Formula	System	Theory	Remark	Thermochemical threshold E_th(0 K) [eV]
gas-phase ion-pair formation e⁻ + SiH3(SiMe3) → SiH2(SiMe3)⁺ + H⁻ + e⁻	-	r2SCAN-D4//ωB97X-D3(BJ)	not checked against measurements	10.12
electron-impact dissociative attachment of BH3(NH3) gas forming BH2(NH3) and H⁻	-	r2SCAN-D4//ωB97X-D3(BJ)	not checked against measurements	3.43
the gas-phase ion-pair formation e⁻ + AlCl3(SMe2) → AlCl2(SMe2)⁺ + Cl⁻ + e⁻	-	PBE0-D3(BJ)//ωB97X-D3(BJ)	not checked against measurements	7.68
electron-impact dissociative attachment of BH(NH2) gas forming B(NH2) and H⁻	-	CCSD(T)//ωB97X-D3(BJ)	not checked against measurements	2.16
the gas-phase ion-pair formation e⁻ + BiCl → Bi⁺ + Cl⁻ + e⁻	-	r2SCAN-D4//ωB97X-D3(BJ)	not checked against measurements; an atom's spin-orbit lowering may be too small	7.07
gas-phase MnI(CO)3⁺ production via e⁻ + MnI(CO)4 → MnI(CO)3⁺ + CO + 2e⁻	-	ωB97M-V//ωB97X-D3(BJ)	not checked against measurements; far from the other functionals	7.77
gas-phase ion-pair formation e⁻ + ZnMe(OtBu) → Zn(OtBu)⁺ + CH3⁻ + e⁻	-	PBE0-D3(BJ)//ωB97X-D3(BJ)	not checked against measurements	11.17
gas-phase dissociative electron attachment e⁻ + WO(NMe2)2 → W(NMe2)2 + O⁻	-	ωB97M-V//ωB97X-D3(BJ)	not checked against measurements; a ground state's spin is unsure	6.33
the gas-phase ion-pair formation e⁻ + GeF(NH2)3 → Ge(NH2)3⁺ + F⁻ + e⁻	-	r2SCAN-D4//ωB97X-D3(BJ)	not checked against measurements	8.38
gas-phase dissociative ionization e⁻ + n-C3F7I → CF3CFCF2I + F⁺ + 2 e⁻	parent molecule: heptafluoro-1-iodopropane	PBE0-D3(BJ)//ωB97X-D3(BJ)	-	22.12
gas-phase dissociative ionization e⁻ + Mg(OH)(OMe) → Mg(OH)⁺ + OCH3 + 2 e⁻	-	r2SCAN-D4//ωB97X-D3(BJ)	not checked against measurements	11.25
electron-impact dissociative attachment of CHFBr2 gas forming CHFBr and Br⁻	-	r2SCAN-D4//ωB97X-D3(BJ)	not checked against measurements	-0.67
GaO⁻ + O dissociation channel of electron attachment to an isolated GaO2 molecule	-	B2GP-PLYP-D3(BJ)//ωB97X-D3(BJ)	not checked against measurements	0.43
the gas-phase dissociative ionization e⁻ + AsI3 → AsI2⁺ + I + 2 e⁻	-	CCSD(T)//ωB97X-D3(BJ)	not checked against measurements	9.79
NH2⁻ + Hf(NH2)3 fragmentation channel in DEA to gaseous Hf(NH2)4	-	ωB97M-V//ωB97X-D3(BJ)	not checked against measurements	3.95
gas-phase ion-pair formation e⁻ + SeMe(NCO) → SeMe⁺ + NCO⁻ + e⁻	-	CCSD(T)//ωB97X-D3(BJ)	not checked against measurements	7.90